Computed values

YCrO4 (I4_122, tetragonal) by r2SCAN+U -> field gradient Vzz (O) -4.24 ×10²¹ V/m², field gradient's asymmetry (O) 0.98, quadrupole coupling size (O) 2.62 MHz, highest NQR line (O) 0.696 MHz
zavaritskite (BiOF) (P4/nmm, tetragonal) by r²SCAN -> field gradient Vzz (Bi) -3.75 ×10²¹ V/m², field gradient's asymmetry (Bi) 0.00, quadrupole coupling size (Bi) 38.3 MHz, highest NQR line (Bi) 6.38 MHz, field gradient Vzz (O) -0.87 ×10²¹ V/m², field gradient's asymmetry (O) 0.00